DFT results

Crystal  Space group  Case  Functional  Remark  Result
WSi2  I4/mmm, #139  freestanding 0.91 nm (110) film, 4 atomic layers  PBEsol on rescaled r²SCAN geometries  -  DOS at EF 0.482 states/(eV atom)
amorphous oxide of In and Ga in the atomic ratio 1:5  -  H atom (nearest O at 0.994 and 2.52 Å; its O has Ga at 1.86 Å (which has 5 O), In at 2.14 Å (5 O)) at interstitial H (charge 0; as a hydroxyl; nearest metals Ga at 2.1 Å, Ga at 2.4 Å, In at 2.7 Å, Ga at 2.7 Å and Ga at 3.3 Å)  r²SCAN  not checked against measurements; a learned potential made the glass; this form is never the stable one in HSE06  ¹H isotropic hyperfine parameter a -11.2 MHz; smallest-magnitude principal value of the ¹H hyperfine tensor -30.3 MHz; second-strongest principal hyperfine coupling to the hydrogen-1 nucleus 32.8 MHz; ¹H hyperfine coupling tensor principal component (largest in magnitude) -36.1 MHz
gaseous AlF3(NCMe)  -  name: (acetonitrile)trifluoroaluminium  r²SCAN-D4//ωB97X-D3(BJ)  not checked against measurements  vertical ionisation energy (VIE) 11.88 eV; adiabatic ionization energy (AIE) 11.57 eV; EA_ad 1.10 eV; vertical photodetachment energy of the anion 2.69 eV
interstitial O2 molecule in a-InGaZnO of composition In:Ga:Zn = 5:1:3  -  at a site beside a void where it rests at charge 0 as a triplet O2 molecule, with O bonded to no metal, and O bonded to In at 2.59 Å  HSE  a learned potential made the glass; not checked against measurements, and a related check on crystals missed; one site in one model  (-2/0) thermodynamic transition level below the conduction band edge 0.12 eV; (-1/0) thermodynamic transition level below the conduction band edge 0.41 eV; (-2/-1) thermodynamic transition level below the conduction band edge -0.17 eV
reaction Ti(CH3CH(CH3)O)4(NH2)* → Ti(CH3CH(CH3)OH)(CH3CH(CH3)O)3(NH)* on N/Ti-terminated TiN(100)  -  -  harmonic transition-state theory on r²SCAN+rVV10//rev-vdW-DF2  the same calculation in rev-vdW-DF2 missed its lab check on barriers  log10 k_fwd (s⁻¹) at 200 °C -3.2; log10 k_fwd (s⁻¹) at 300 °C -0.3; log10 k_fwd (s⁻¹) at 400 °C 1.7; log10 kr (s⁻¹) for the reverse reaction at 300 °C 11.5
O at the coincidence interface of Cu(111) with β-Si3N4(0001)  -  one solute atom per 0.50 nm², matched at 9:1 surface cells, rotated by 0°, Si3N4 strained by -0.3% and -0.3%  RPBE  the same calculation in r2SCAN missed its lab check; an idealized interface, with no sites tried inside the Si3N4; the conductor would break within itself first; the fracture surfaces are metastable  change in ideal work of separation per segregant atom, Rice-Wang thermodynamic model, segregant on the Cu fracture surface (negative if embrittling) 0.44 eV
polar o-phase (Pca21) Hf0.5Zr0.5O2 (010) film with 6 layers of metal ions and vacuum on both sides  -  polar axis c, Hf and Zr in alternate planes, with 1 × (O replaced by NH) on each face per 27 Å² cell  r²SCAN on r²SCAN+rVV10 geometries  not checked against measurements  E_surf (mean of both faces, relative to the crystal and free NH3 and H2O at 0 K) 2.67 J m⁻²; excess energy over the bulk monoclinic (P21/c) polymorph and free NH3 and H2O molecules at 0 K 791.4 meV per cation; relative energy of the parent bulk polymorph, referenced to bulk monoclinic P21/c 54.6 meV per cation; reaction energy relative to the bare film per O replaced by NH, with NH3 consumed and H2O released (negative if favorable) 1.169 eV
H-saturated Si(100)-2×1 (two H per dimer, one on each Si)  -  band of the Si-H stretch of SiH bonded to three Si (2 modes per cell) at the reacting site after the step Si-H* + Hf(NEtMe)4 → Si-Hf(NEtMe)3* + HNEtMe, 1.2 nm² cell  rev-vdW-DF2  not checked against measurements; the product may have lower forms  surface-normal component of the infrared intensity per cell 28 km/mol
the reaction Ir(CH2CHCH2)(CO)3* + O* → Ir(CH2CHCH)(CO)3* + OH* on Ir(111)  -  -  r²SCAN+rVV10//rev-vdW-DF2  the same calculation in rev-vdW-DF2 missed its lab check; a bond is so stretched that an adsorbate may be little more than its pieces; a ligand is bound by another atom than usual  Ea relative to separately adsorbed reactants 1.43 eV
gas-phase dissociative ionization e⁻ + Mo(iPrCp)2H → Mo(iPrCp)2⁺ + H + 2 e⁻  -  -  ωB97M-V//ωB97X-D3(BJ)  not checked against measurements  thermochemical onset at 0 K 8.24 eV
a shorted capacitor of wurtzite Al0.67Sc0.33N (0001) between C-ended TiC(111) electrodes  -  8 cation planes thick, ordered alloy with zigzag chains of the rarer cation, rock-salt TiC strained to fit the film, single domain  RPBE on r²SCAN+rVV10 geometries  not checked against measurements; the electrode is strained by up to 7.1%; an electrode reconstructed; an interface reacted; a band edge is near the Fermi level in r2SCAN+rVV10, so carriers may spill into the film  normal component of the electric field within the film (negative if directed against the polarisation) -8.1 MV/cm
GSFE-curve midpoint (u/b = 0.5, b = 1/6[11-2]) on (111) in random fcc Cu0.917Ga0.083  -  without segregation  RPBE on r²SCAN geometries  not checked against measurements  generalized stacking fault energy 128 mJ/m²
Cu  Fm-3m, #225  pair of substitutional titanium (replacing copper) and interstitial boron atoms, 108-site supercell, 2.59 Å apart, sharing 3 host neighbours, B beside 6 Cu  RPBE on rescaled r²SCAN geometries  not checked against measurements; the lone B has another site of nearly the same energy  binding energy of the complex (positive if association is favoured) 0.244 eV
the gas-phase ion-pair formation e⁻ + MoCl3(PMe3)2 → MoCl2(PMe3)2⁺ + Cl⁻ + e⁻  -  -  PBE0-D3(BJ)//ωB97X-D3(BJ)  not checked against measurements; a ground state's spin is unsure  thermochemical onset at 0 K 5.96 eV
β-Si3N4(10-10) with a mixed termination of 4.5 NH2 nm⁻² and 4.5 NH nm⁻²  -  etch step (*N)3Si(NH2) + HF(g) + HF(g) → (*N)2SiF(NH2) + *NH + HF(g) (HF breaking the Si-N back bond, with a second HF as the proton's relay), 1.32 nm² cell  r²SCAN+rVV10  -  ΔE_ZPE (separated reactants → separated products) 0.11 eV
dissociative electron attachment to gas-phase AuS yielding S⁻ and Au  -  -  B2GP-PLYP-D3(BJ)//ωB97X-D3(BJ)  not checked against measurements; includes a large, rough spin-orbit shift  thermochemical onset at 0 K 0.65 eV